A palladium substitutional on silicon (Pd_Si) in beta-Si3N4 (charge -2, spin 1, about Cs symmetry, nucleus: N with 3 Si at 1.73 to 1.77 Å, 3.11 Å from the atom with the most spin) was studied in HSE06, where its isotropic ¹⁴N hyperfine coupling a equals 3.37 MHz, its axial ¹⁴N hyperfine coupling b (A∥ = a + 2b) equals 0.59 MHz, its quadrupole coupling eQVzz/h of ¹⁴N equals -2.32 MHz, its field-gradient asymmetry η equals 0.24, its net spin on the atom (in its Voronoi cell) equals 0.023 electrons and its net s spin on the atom (in its PAW sphere) equals 0.002 electrons.
Within DD-PBE0 on HSE06 geometries, an oxygen substitutional on nitrogen neighboring a scandium substitutional on aluminum (O_N–Sc_Al) in wurtzite AlN (charge 0, spin 1/2, about C1 symmetry, nucleus: N with 4 Al at 1.87 to 1.90 Å, 3.57 Å from the atom with the most spin) is found to have an isotropic ¹⁴N hyperfine coupling a of 32.6 MHz, an axial ¹⁴N hyperfine coupling b (A∥ = a + 2b) of 2.25 MHz and a net spin on the atom (in its Voronoi cell) of 0.060 electrons.